- CuBe2GaTe4 (space group I-42m): GW (G0W0@r2SCAN) quasiparticle weight at the valence band maximum 0.76, quasiparticle weight at the conduction band minimum 0.79
- Ti5Co4Au (space group P4/mmm): DFT-r2SCAN Ti-site μ_spin magnitude (incl. SOC) 0.26 Bohr magnetons, Co-site μ_spin magnitude (incl. SOC) 1.39 Bohr magnetons, net μ_spin (SOC) 4.46 μB per formula unit
- Zr2AlSn3 (space group Amm2): DFT-r2SCAN Bader volume averaged over Zr sites 16.6 Å3, Bader volume averaged over Al sites 16.9 Å3, Bader volume averaged over Sn sites 26.8 Å3
- GdCu4Al8 (space group I4/mmm): DFT-r2SCAN 5d-projected local density of states at the Fermi level per eV per gadolinium atom 0.56, 4f-projected local density of states at the Fermi level per eV per gadolinium atom 0.049, 3d-projected local density of states at the Fermi level per eV per copper atom 0.068, 3p-projected local density of states at the Fermi level per eV per aluminum atom 0.18
- C16H10AgClN2O4 (space group Pc): r2SCAN+rVV10 bulk modulus K 16 GPa
- LaZnAlGe2 (space group P3m1): DFT-r2SCAN σ_abs/V for a small spherical nanoparticle in water at λ = 400–700 nm 9.7 μm²/μm³, σ_abs/V for a small spherical nanoparticle in water at λ = 700–1350 nm 3.6 μm²/μm³
- Mg4Ag3Au2 (space group C2/m): DFT-r2SCAN 4d-projected local density of states at the Fermi level per eV per silver atom 0.029, 5d-projected local density of states at the Fermi level per eV per gold atom 0.043
- Fe2OBr2 (space group Fddd): r2SCAN+U shifted to the HSE06 gap zero-frequency electronic refractive index 2.12, electronic part of the relative permittivity (εel) 4.49, index of refraction at 589 nm 2.19, long-wavelength birefringence 0.039, birefringence at a wavelength of 589 nm 0.035, reciprocal dispersive power 20
- protactinium tetrabromide (PaBr4) (space group I41/amd): r2SCAN+rVV10 effective mass of electrons 14.00 m_0
- PdCu2Ga2 (space group C2/m): DFT-r2SCAN formation enthalpy -0.27 eV per atom
- Sc4CuAgAu2 (space group R-3m): DFT-r2SCAN shear modulus μ 41.1 GPa, Young's modulus of elasticity 109 GPa, Poisson coefficient 0.33, density 8.18 g/cc, bulk modulus 105 GPa, universal anisotropy 0.49
- ScNiRhSi2 (space group I-4m2): DFT-r2SCAN smallest silicon–silicon separation d_min 2.31 Å, Ni–Si nearest-neighbor distance 2.32 Å, Rh–Si nearest-neighbor distance 2.32 Å, Sc–Si nearest-neighbor distance 2.95 Å